GGA-PBEsol gives Ba5Se4Te [Immm] (remark: doubtful) a mean electron effective mass of 0.40 electron masses.
r2SCAN+D3(BJ) gives ScFClI [No. 160] (remark: doubtful) a mean electron effective mass of 1.55 electron masses.
r²SCAN predicts that Ga₂Al₃ScN₆ [No. 156] has a mean electron effective mass of 1.02 electron masses.
r²SCAN gives GaPOSeS₂ [No. 1] a mean electron effective mass of 0.83 electron masses.
r2SCAN+rVV10 predicts that CdSnSSe [P-6m2] (remark: doubtful: the gap is so narrow that the bands may be inverted) has a mean electron effective mass of 0.10 electron masses.
r²SCAN gives PtZrSSe₃ [No. 6] (remark: doubtful) a mean electron effective mass of 0.47 electron masses.
r²SCAN predicts that Zn₃Cd₂S₂Se₃ [No. 160] has a mean electron effective mass of 0.13 electron masses.
GGA-PBEsol gives ScInLi₂Se₃S [No. 1] a mean electron effective mass of 0.76 electron masses.